HSE06+D3(BJ) predicts that C24H18NPS (P-1) (at 2 GPa) has a calculated E_g^dir of 3.602 eV and a directionally averaged hole effective mass (harmonic mean) of 3.648 mₑ.
PBEsol+DMFT predicts that Ba2NiF6 (I4/mmm, no. 139) has a calculated band gap of 6.83 eV.
r2SCAN predicts that GeZr2C2Sn (I-4m2, no. 119) has a calculated band gap of 0.00 eV.
PET-MAD-S 1.6 (machine-learned potential) predicts that Cs4RbCuSb2 (R-3m, no. 166) (+2% uniaxial strain along [1-100], other dimensions held) has an E_strained − E_unstrained of 1.338 meV atom⁻¹ and a uniaxial stress σ (positive in tension) of 0.464 GPa.
HSE06 gives Nb6CuAsP (P-6) (+1.2% biaxial strain in the (0001) plane) a mean atomic volume of 16.5 A^3/atom.
PET-OMAD-S (machine-learned potential) gives Hf5VC6 (C2/m, no. 12) a lowest zone-center optical phonon frequency (negative if imaginary) of 134.9 cm^-1.
HSE06+D3 predicts that MgSc2SnO6 (P-3m1, no. 164) has a calculated E_g^dir of 2.052 eV and a median energy of optical transitions of 10.17 eV.
LDA gives La2Li3AlSn4 (P-4m2, no. 115) a density of electronic states g(E) within roughly 0.2 eV on either side of the Fermi level of 0.135 states/eV per atom.